Calculated properties

PBE predicts that TaSiC₂ (P6₃mc, no. 186) has a lowest q = 0 optical phonon frequency ν_opt (minus sign if imaginary) of 58.97 cm⁻¹.

PBEsol gives a (001) slab of TaSi₂ (tantalum silicide) (roughly 8 Å in thickness, outermost Si sites occupied by Ge) a work function of 4.1 eV.

LDA gives the (100) Ti₂CSi surface (Imm2, no. 44) (d_slab = 4.4 Å) a work function of 4.2 eV.

rev-vdW-DF2 gives a neutral N-on-C antisite in Nb3CN2 (P-6m2) (24-atom cell, from the pure elements) (remark: doubtful: it includes the strain energy of another functional's geometry) an E_form of -2.2 eV.

r2SCAN gives O substituting for N (site 4 of 8) in Ge3Si3N8 (Pm) (1 in 16) an a-axis lattice constant of 7.844 Å, a unit-cell edge length b of 3.000 Å, a lattice parameter c of 7.904 Å, a doped-site bond distance d_avg, averaged over the 3 nearest neighbours of 1.873 Å and a volume change per atom of 1.467 %.

PBE predicts that ordered PbSe₀.₅Te₀.₅ (R3̄m, no. 166) has an average volume per atom of 33 Å3/atom.

r2SCAN gives an antimony atom occupying a selenium lattice site (site 2 of 4) in Al₂Se₃ (aluminum selenide) (R3, no. 146) (1 out of 24) an a-axis lattice constant of 6.732 Å, a lattice parameter c of 19.53 Å, a doped-site bond distance d_avg, averaged over the 4 nearest neighbours of 2.642 Å and a volume change per atom of 2.183 %.

r2SCAN gives In₂Si₂₅C₂₇ (Imm2, no. 44) (intermediate pair) (remark: doubtful: the moment doesn't fit the electron count, so bands are partly filled on this k-mesh) a calculated widest band gap in the vicinity of the Fermi level of 1.520 eV and a calculated HOMO-LUMO energy gap ΔEHL of 0.000 eV.

PBEsol gives a neutral Ni vacancy (site 2 of 2) in CoNi3 (I4/mmm) (32-atom cell) a mean outward relaxation of the nearest neighbours around the defect of -0.027 Å and a largest displacement of a host atom of 0.030 Å.

PBEsol predicts that YScTa₂O₈ (yttrium scandium tantalum oxide) (P2, no. 3) has a D_calc of 7.149 g/cm³, a ⟨dNN⟩ of 1.965 Å, an a-axis lattice constant of 4.961 Å, a unit-cell edge length b of 5.651 Å, a lattice parameter c of 5.178 Å and a conventional unit cell angle β of 93.42 degrees.

r2SCAN predicts that neutral interstitial nitrogen in hcp Al (simulation box of 36 atoms) has an average DOS within approximately ±0.4 eV of the Fermi level of 0.371 states/eV per atom.

PBE gives the (110) surface plane of ZrPtSi (zirconium platinum silicide) (F4̄3m, no. 216) (d_slab = 8.6 Å) (remark: doubtful: it includes the strain energy of another functional's geometry) an E_surf of 2.0 J m-2.

r2SCAN+rVV10 gives Ga₆TeSe₃S₂ (Cm, no. 8) (remark: doubtful) an electron band mass of 0.34 m_e.

PET-OMat-S (machine-learned potential) gives a nanosheet of NbS₂ (niobium sulfide) a highest Γ-point phonon frequency of the simulation cell of 372.7 cm⁻¹.

PBEsol predicts that a sulfur atom occupying an arsenic lattice site (next to 2 Ge and 1 Si) in a sheet of Ge₃Si₃P₄As₂ (25% S-doped) (remark: doubtful) has a work function of 3.9 eV.

LDA gives a palladium atom occupying a zinc lattice site in Li₂CdZnP₂ (lithium cadmium zinc phosphide) (R3m, no. 160) (+2% biaxial strain in the (0001) plane (cubic {111}), 1 in 4 substituted) (remark: doubtful) a ΔE_sub of 0.5 eV.